brucite MgH2O2
functional: HSE06@PBE
calculated lowest direct bandgap: 6.503 eV